Simulation summary

formula & case & theory & remark & result \\
\hline
amorphous SiO$_2$ with 4.1 OH/nm² & bis(acetylacetonato)dicarbonylruthenium adsorbed on a full inhibitor layer of bis(dimethylamino)dimethylsilane (bound by SiMe2(NMe2)2 + H* → SiC4H12N* + C2H7N; 2.1 per nm²), less one molecule per cell,, 1.45 nm² cell, gas at 10 Pa & transition-state theory on optB88-vdW//r²SCAN+rVV10 & not checked against measurements; one patch of a glass that a learned potential made; the reference layer relaxed to a lower form; the slab has a lower form; with estimated vibrations & log10 θ$_{eq}$ of the intact molecule at 250 °C, neglecting reactions -1.0 \\
amorphous Si$_3$N$_4$ surface with 4.3 NH$_2$ nm⁻² and 4.3 NH nm⁻² & tetrakis(dimethylamido)zirconium adsorbed, 1.16 nm² cell, gas at 10 Pa & transition-state theory on optB88-vdW//r²SCAN+rVV10 & not checked against measurements; one patch of a glass that a learned potential made; the slab has a lower form & log10 θ$_{eq}$ of the intact molecule at 250 °C, neglecting reactions -4.9 \\
amorphous Al$_2$O$_3$ with 7.2 OH/nm² & MoO2Br2 adsorbed on a full inhibitor layer of acetylacetone (enol) (bound by Hacac + OH* → C5H7O2* + H2O; 3.6 per nm²), less one molecule per cell,, 1.11 nm² cell, gas at 10 Pa & transition-state theory on HSE06-D3(BJ)//r²SCAN+rVV10 & not checked against measurements; one patch of a glass that a learned potential made; the slab has a lower form; with estimated vibrations & log10 θ$_{eq}$ of the intact molecule at 400 °C, neglecting reactions -4.8 \\
bare Mo(110) surface & Mo(CO)6 adsorbed on a full inhibitor layer of 1,2,4-triazole (bound by triazole → C2H3N3*; 2.6 per nm²), 1.54 nm² cell, gas at 10 Pa & transition-state theory on optB88-vdW//r²SCAN+rVV10 & not checked against measurements; with estimated vibrations & log10 θ$_{eq}$ of the intact molecule at 250 °C, neglecting reactions -6.8 \\
bare C54-TiSi2(001) & tricarbonyl(trimethylenemethane)ruthenium adsorbed on a full inhibitor layer of pyridine (bound by pyridine → C5H4N* + H*; 3.8 per nm²), less one molecule per cell,, 1.57 nm² cell, gas at 10 Pa & transition-state theory on rev-vdW-DF2//r²SCAN+rVV10 & not checked against measurements; the slab has a lower form; with estimated vibrations & log10 θ$_{eq}$ of the intact molecule at 250 °C, neglecting reactions -9.0 \\
clean TiN(100) surface & pinacolborane adsorbed, 1.16 nm² cell, gas at 10 Pa & transition-state theory on r²SCAN+rVV10 & not checked against measurements & log10 θ$_{eq}$ of the intact molecule at 250 °C, neglecting reactions 0.0 \\
bare W(110) surface & tetrakis(ethylmethylamido)hafnium adsorbed on a full inhibitor layer of butanal (bound by butanal → C4H7O* + ½ H2; 4.0 per nm²), 1.48 nm² cell, gas at 10 Pa & transition-state theory on rev-vdW-DF2//r²SCAN+rVV10 & not checked against measurements; with estimated vibrations & log10 θ$_{eq}$ of the intact molecule at 250 °C, neglecting reactions -11.9 \\
amorphous HfO$_2$ with 6.7 OH/nm² & trichloro(cyclopentadienyl)hafnium adsorbed on a full inhibitor layer of (dimethylamino)trimethylsilane (bound by SiMe3(NMe2) + H* → SiC3H9* + C2H7N; 2.5 per nm²), less one molecule per cell,, 1.19 nm² cell, gas at 10 Pa & transition-state theory on r²SCAN+rVV10 & not checked against measurements; one patch of a glass that a learned potential made; with estimated vibrations & log10 θ$_{eq}$ of the intact molecule at 250 °C, neglecting reactions -3.2 \\
w-CoO(0001) with a bridging OH density of 5.7 × 10¹⁴ cm⁻² (Co native oxide model) & HfCl4 adsorbed on a full inhibitor layer of acetylacetone (enol) (bound by Hacac + OH* → C5H7O2* + H2O; 2.8 per nm²), 1.40 nm² cell, gas at 10 Pa & transition-state theory on HSE06-D3(BJ)//r²SCAN+rVV10 & not checked against measurements; with estimated vibrations & log10 θ$_{eq}$ of the intact molecule at 250 °C, neglecting reactions 0.0 \\
amorphous TiO$_2$ with 4.1 OH/nm² & pyridine adsorbed, 1.46 nm² cell, gas at 10 Pa & transition-state theory on rev-vdW-DF2//r²SCAN+rVV10 & not checked against measurements; one patch of a glass that a learned potential made & log10 θ$_{eq}$ of the intact molecule at 250 °C, neglecting reactions -2.2 \\
bare Ru(0001) & MoO2Cl2 adsorbed on a full inhibitor layer of butanethiol (bound by BuSH → C4H9S* + ½ H2; 5.7 per nm²), less one molecule per cell,, 1.57 nm² cell, gas at 10 Pa & transition-state theory on r²SCAN+rVV10 & not checked against measurements; it binds more strongly between the inhibitors; the adsorbed precursor is ionized, so this holds only at about one per cell; with estimated vibrations & log10 θ$_{eq}$ of the intact molecule at 400 °C, neglecting reactions -6.0 \\
AlN(0001), with NH2 on three in four of the top Al atoms and NH3 on the rest & tetrakis(tert-butoxo)hafnium adsorbed, 1.00 nm² cell, gas at 10 Pa & transition-state theory on optB88-vdW//r²SCAN+rVV10 & not checked against measurements; crowded by its periodic images; the polar slab has an unscreened field & log10 θ$_{eq}$ of the intact molecule at 250 °C, neglecting reactions -1.9 \\
bare Cu(111) surface & bis(ethylcyclopentadienyl)ruthenium adsorbed on a full inhibitor layer of pyridine (bound by pyridine → C5H4N* + ½ H2; 4.7 per nm²), less one molecule per cell,, 1.48 nm² cell, gas at 10 Pa & transition-state theory on optB88-vdW//r²SCAN+rVV10 & not checked against measurements; with estimated vibrations & log10 θ$_{eq}$ of the intact molecule at 250 °C, neglecting reactions -4.4 \\